First-principles data

LAK on r²SCAN geometries gives a Ga atom (bonded to 4 O; 3.50 Å from the defect) at interstitial H (charge -1; as H on metal; nearest metals Ga at 1.6 Å, Ga at 2.9 Å, In at 3.4 Å, In at 3.4 Å and Ga at 3.5 Å) in amorphous In-Ga oxide (In:Ga = 1:5) (remark: such values missed their lab check; a learned potential made the glass; usually not the lowest form at this charge) a nuclear quadrupole coupling constant C_Q of ⁷¹Ga of 12.3 MHz.
LAK on r²SCAN geometries gives a Ga atom (bonded to 5 O; 3.88 Å from the defect) at an O vacancy (charge 0; the missing O was bonded to 3 Ga; nearest metals Ga at 1.5 Å, Ga at 1.6 Å, Ga at 2.2 Å, Ga at 3.1 Å and Zn at 3.5 Å) in amorphous Ga-Zn-O with Ga:Zn = 5:1 (remark: such values missed their lab check; a learned potential made the glass) a nuclear quadrupole coupling constant C_Q of ⁷¹Ga of -18.6 MHz.
HSE06 on r²SCAN geometries predicts that a Ga atom (bonded to 4 O; 3.79 Å from the defect) at an O vacancy (charge +2; the missing O was bonded to 1 In and 2 Ga; nearest metals Ga at 1.8 Å, In at 2.1 Å, Ga at 2.6 Å, Ga at 3.2 Å and In at 3.3 Å) in amorphous In-Ga oxide (In:Ga = 1:2) (remark: such values missed their lab check; a learned potential made the glass; includes a lasting rearrangement of the glass) has a nuclear quadrupole coupling constant C_Q of ⁷¹Ga of 10.3 MHz.
r2SCAN meta-GGA gives a Ga atom (bonded to 4 O; 2.82 Å from the defect) at interstitial H (charge -1; as H on metal; nearest metals Zn at 1.7 Å, Ga at 1.8 Å, Zn at 2.6 Å, Ga at 2.7 Å and Zn at 2.7 Å) in amorphous Ga-Zn oxide (Ga:Zn = 1:1) (remark: such values missed their lab check; a learned potential made the glass; usually not the lowest form at this charge) a nuclear quadrupole coupling constant C_Q of ⁷¹Ga of -22.3 MHz and an asymmetry parameter η of the electric field gradient tensor of 0.56.
r2SCAN meta-GGA gives a Ga atom (bonded to 4 O and 1 H; to 4 O without the defect; 1.80 Å from the defect) at an O vacancy with one H 4.0 Å away (charge +1; as H on metal; the missing O was bonded to 1 In and 2 Zn; the metals nearest to the vacant site are Zn at 1.8 Å, In at 2.2 Å, Zn at 2.3 Å, In at 2.8 Å and Ga at 3.1 Å) in InGaZnO<sub>4</sub> (amorphous, quench rate = 270 K/ps) (remark: such values missed their lab check; a learned potential made the glass; includes a lasting rearrangement of the glass) a nuclear quadrupole coupling constant C_Q of ⁷¹Ga of -21.5 MHz and an asymmetry parameter η of the electric field gradient tensor of 0.65.
LAK on r²SCAN geometries predicts that a Ga atom (bonded to 4 O; 3.45 Å from the defect) at an O vacancy holding two H (charge 0; as two H on metals; the missing O was bonded to 3 Ga; nearest metals Ga at 1.7 Å, Ga at 2.1 Å, Ga at 2.9 Å, Ga at 3.2 Å and Ga at 3.5 Å) in Ga<sub>2</sub>O<sub>3</sub> in the amorphous phase (remark: such values missed their lab check; a learned potential made the glass) has a nuclear quadrupole coupling constant C_Q of ⁷¹Ga of 20.4 MHz.
LAK on r²SCAN geometries gives a Ga atom (bonded to 4 O and 1 H; to 4 O without the defect; 1.81 Å from the defect) at interstitial H (charge -1; as H on metal; nearest metals Ga at 1.6 Å, Ga at 1.8 Å, Zn at 2.8 Å, Ga at 3.1 Å and In at 3.2 Å) in amorphous In-Ga-Zn oxide (In:Ga:Zn = 1:4:1) (remark: such values missed their lab check; a learned potential made the glass; usually not the lowest form at this charge) a nuclear quadrupole coupling constant C_Q of ⁷¹Ga of 12.7 MHz.
HSE06 on r²SCAN geometries predicts that a Ga atom (neighbours O at 1.85, 1.87 and 1.88 Å; H at 1.55 Å; nearest metal Ga at 2.95 Å; 1.55 Å from the defect) at an O vacancy holding two H (charge 0; as two H on metals; the missing O was bonded to 1 In, 2 Ga and 1 Zn; nearest metals Ga at 2.0 Å, Ga at 2.2 Å, In at 2.3 Å, Zn at 2.8 Å and Ga at 3.4 Å) in amorphous In-Ga-Zn-O (In:Ga:Zn = 2:3:1) (remark: such values missed their lab check; a learned potential made the glass) has a nuclear quadrupole coupling constant C_Q of ⁷¹Ga of -19.4 MHz and an asymmetry parameter η of the electric field gradient tensor of 0.75.
LAK on r²SCAN geometries gives a Ga atom (bonded to 4 O; 3.98 Å from the defect) at an O vacancy holding one H (charge -1; as H on metal; the missing O was bonded to 3 Ga; nearest metals Ga at 1.7 Å, Ga at 1.8 Å, Ga at 2.2 Å, Zn at 2.9 Å and Ga at 3.1 Å) in amorphous Ga-Zn-O with Ga:Zn = 2:1 (remark: such values missed their lab check; a learned potential made the glass; metals trap two of the electrons) a nuclear quadrupole coupling constant C_Q of ⁷¹Ga of 15.3 MHz.
r2SCAN meta-GGA predicts that a Ga atom (bonded to 6 O; 3.89 Å from the defect) at interstitial H (charge +1; as a hydroxyl; nearest metals Zn at 2.3 Å, In at 2.6 Å, Ga at 2.8 Å, Zn at 2.9 Å and Ga at 2.9 Å) in amorphous In-Ga-Zn-O (In:Ga:Zn = 1:3:2) (remark: such values missed their lab check; a learned potential made the glass; includes a lasting rearrangement of the glass) has a nuclear quadrupole coupling constant C_Q of ⁷¹Ga of 20.1 MHz and an asymmetry parameter η of the electric field gradient tensor of 0.75.
LAK on r²SCAN geometries predicts that a Ga atom (bonded to 4 O at 1.81 to 1.88 Å) in amorphous In-Ga-Zn-O (In:Ga:Zn = 5:1:6) (defect-free, quenched sample 6) (remark: such values missed their lab check; a learned potential made the glass) has a nuclear quadrupole coupling constant C_Q of ⁷¹Ga of 10.7 MHz.
HSE06 on r²SCAN geometries predicts that a Ga atom (bonded to 4 O; 3.82 Å from the defect) (the lower in coupling of 2 such) at interstitial H (charge -1; as a hydroxyl; nearest metals Ga at 2.6 Å, Ga at 2.7 Å, In at 2.7 Å, In at 2.8 Å and In at 3.2 Å) in amorphous In-Ga-Zn-O (In:Ga:Zn = 3:1:1) (remark: such values missed their lab check; a learned potential made the glass; metals trap two of the electrons, and in HSE06 such forms are almost never as stable as charge +1; the sign means little, as η is near 1) has a nuclear quadrupole coupling constant C_Q of ⁷¹Ga of -23.2 MHz.
HSE06 on r²SCAN geometries gives a Ga atom (neighbours O at 1.79, 1.87, 1.87 and 2.00 Å; nearest metal In at 3.01 Å; 2.3 Å from the defect) at an O vacancy (charge +2; the missing O was bonded to 1 In and 3 Ga; nearest metals Ga at 2.2 Å, Ga at 2.3 Å, Ga at 2.3 Å, In at 2.7 Å and Ga at 3.0 Å) in amorphous In-Ga-O with In:Ga = 1:1 (remark: such values missed their lab check; a learned potential made the glass) a nuclear quadrupole coupling constant C_Q of ⁷¹Ga of 37.2 MHz and an asymmetry parameter η of the electric field gradient tensor of 0.58.
LAK on r²SCAN geometries gives a Ga atom (bonded to 4 O; 2.60 Å from the defect) at interstitial H (charge -1; as a hydroxyl; nearest metals In at 2.5 Å, Ga at 2.6 Å, In at 2.6 Å, In at 2.7 Å and In at 3.3 Å) in amorphous In-Ga-O with In:Ga = 2:1 (remark: such values missed their lab check; a learned potential made the glass; metals trap two of the electrons, and in HSE06 such forms are almost never as stable as charge +1) a nuclear quadrupole coupling constant C_Q of ⁷¹Ga of 15.4 MHz.
LAK on r²SCAN geometries predicts that a Ga atom (with a share of the trapped electrons; neighbours O at 1.84, 1.96 and 2.04 Å; nearest metal In at 2.66 Å; 1.62 Å from the defect) at an O vacancy with one H 3.4 Å away (charge -1; as H on metal; the missing O was bonded to 3 In and 1 Zn; the metals nearest to the vacant site are Ga at 1.6 Å, In at 1.7 Å, In at 2.4 Å, Zn at 3.0 Å and In at 3.6 Å) in amorphous In-Ga-Zn-O (In:Ga:Zn = 2:1:1) (remark: such values missed their lab check; a learned potential made the glass; metals trap two of the electrons, and in HSE06 such forms are almost never as stable as charge +1) has a nuclear quadrupole coupling constant C_Q of ⁷¹Ga of -26.9 MHz and an asymmetry parameter η of the electric field gradient tensor of 0.74.
LAK on r²SCAN geometries predicts that a Ga atom (bonded to 4 O; 3.48 Å from the defect) at an O vacancy (charge 0; the missing O was bonded to 1 In and 2 Ga; nearest metals Ga at 1.4 Å, Ga at 1.5 Å, In at 3.3 Å, In at 3.4 Å and Ga at 3.5 Å) in amorphous In-Ga-Zn-O (In:Ga:Zn = 1:2:1) (remark: such values missed their lab check; a learned potential made the glass; includes a lasting rearrangement of the glass) has a nuclear quadrupole coupling constant C_Q of ⁷¹Ga of -14.5 MHz.